Calculations on BaSeBr [Immm] (-4.5% uniaxial strain along [010]) with DFT-r2SCAN yield a lattice constant a of 4.676 Å, a b-axis length of 5.908 Å, a length of lattice vector c of 15.80 Å, a volumetric mass density of 4.508 g/cm3, an average nearest-neighbour interatomic distance of 2.969 Å and a d_min(Se–first shell) of 2.405 Å. With SCAN+rVV10, we obtain for tetragonal Ga7P2As2Sb3 [No. 119] a calculated bandgap energy of 0.26 eV. With DFT-r2SCAN, we obtain for orthorhombic SnWO5 [No. 38] a volumetric mass density of 6.518 g/cm3, an average nearest-neighbour interatomic distance of 1.894 Å, a lattice constant a of 3.808 Å, a b-axis length of 3.795 Å, a length of lattice vector c of 13.49 Å and an average of the 6 shortest interatomic distances from the Sn site of 2.100 Å. With DFT-r2SCAN, we obtain for orthorhombic Sr2Zn3O5 [No. 71] an aggregate shear-wave velocity V_S of 3.161 km s⁻¹ and an elastic-constant Debye temperature T_D of 447.9 K. Calculations on rhombohedral CdSiN2 [No. 166] with PET-OMAD-S (machine-learned potential) yield a formation energy per atom of 0.40 eV/atom. With DFT-r2SCAN, we obtain for monoclinic Cd2Hg4SOTe4 [No. 5] a volumetric mass density of 7.356 g/cm3, an average nearest-neighbour interatomic distance of 2.572 Å, a lattice constant a of 6.281 Å, a b-axis length of 18.12 Å, a length of lattice vector c of 6.289 Å and a conventional unit cell angle β of 90.16 degrees. With DFT-r2SCAN, we obtain for Cu2ZnPbS4 [I-42m] a volumetric mass density of 5.308 g/cm3, an average nearest-neighbour interatomic distance of 2.340 Å, a lattice constant a of 5.509 Å, a length of lattice vector c of 10.88 Å and an average of the 4 shortest interatomic distances from the Pb site of 2.599 Å. Calculations on tetragonal Al3P2N [No. 119] with DFT-HSE06 yield a calculated lowest direct band-gap energy E_dir of 1.690 eV. With DFT-r2SCAN, we obtain for hexagonal MgAg3 [No. 194] a calculated bandgap energy of 0.00 eV. Calculations on cubic MnZrF6 (+1% equibiaxial strain in (001)) with PET-OMat-S (machine-learned potential) (remark: without LO-TO splitting) yield a highest optical phonon frequency at Γ of 607 cm-1. Calculations on rhombohedral ordered Mg1.5Zn0.5GeO4 [No. 166] with WC yield a formation energy per atom of -2.28 eV/atom. With DFT-HSE06, we obtain for tetragonal ordered CeMnSi0.25Ge0.75 [No. 107] a density of states within about 0.4 eV of the Fermi energy of 0.725 states/eV per atom and a CeMnSi–CeMnGe mixing energy (P4/nmm endmembers as reference) of 1.099 meV/atom. With DFT-HSE06, we obtain for monoclinic Sr2Sb2O5 [No. 12] a volumetric mass density of 5.008 g/cm3, an average nearest-neighbour interatomic distance of 2.158 Å, a lattice constant a of 13.49 Å, a b-axis length of 3.800 Å, a length of lattice vector c of 7.105 Å and a conventional unit cell angle β of 114.8 degrees. Calculations on trigonal K2ThBr6 [No. 162] with HSE06+D3(BJ) yield a V/N of 37.7 A^3/atom. Calculations on triclinic ordered Ba1.5Sr0.5N2I [No. 1] with DFT-r2SCAN yield a formation energy per atom of -1.21 eV/atom. With DFT-HSE06, we obtain for tetragonal NbZn2Ga [No. 123] a density of states within about 0.2 eV of the Fermi energy of 0.174 states/eV per atom and a Fermi-surface average of v_F of 8.909 10⁵ m/s. With HSEsol+SOC, we obtain for tetragonal BaPtNiAs2 [No. 119] a V/N of 20.6 A^3/atom. With DFT-PBEsol, we obtain for tetragonal Sr2Cu [No. 140] (using the Sr2Au cell parameters) a density of states within about 0.2 eV of the Fermi energy of 0.849 states/eV per atom, a Drude plasma energy ħω_p averaged over directions of 3.400 eV, an ab-plane unscreened plasma frequency of 3.352 eV, an intraband plasma frequency ω_p (E ∥ c) of 3.496 eV, a ρ × λ (directional average) of 18.88 10⁻¹⁶ Ω m² and a (ρλ)_ab of 19.49 10⁻¹⁶ Ω m². Calculations on tetragonal K2NaTaO8 [No. 121] with mTASK yield a calculated lowest direct band-gap energy E_dir of 5.224 eV. Calculations on ε-Cu3Sn [Pmmn] (+0.8% biaxial strain in the (001) plane) with optB86b-vdW yield a density of states within about 0.2 eV of the Fermi energy of 0.264 states/eV per atom. Calculations on MgSc2In [Cmcm] with DFT-r2SCAN yield a formation energy per atom of -0.38 eV/atom. Calculations on trigonal NiCu2Al3 [No. 164] with DFT (LDA) yield a density of states within about 0.2 eV of the Fermi energy of 0.196 states/eV per atom. With r²SCAN+rVV10, we obtain for hexagonal BN [No. 187] (uniaxial strain ε = -1.5% along [1-100]) a lattice constant a of 2.474 Å, a volumetric mass density of 2.368 g/cm3, an average nearest-neighbour interatomic distance of 1.428 Å, a d_min(B–first shell) of 1.428 Å, a distance from boron to the furthest atom in its first coordination sphere of 1.439 Å and a mean lateral strain ε_lat of 0.152 %. When unstrained BN (phase not stated) is measured, the density is 2.25 g/cm³ (ceramic, 0 to 5% porosity). When unstrained BN (α, hexagonal, P-6m2) is measured, a = 2.504, c = 6.661 Å. Calculations on GaAlN2 [R3m] (+1% biaxial strain in the (0001) plane) with SCAN yield a ΔE vs. the undeformed cell of 3.287 meV/atom and a mean in-plane stress (negative in compression) of 4.857 GPa.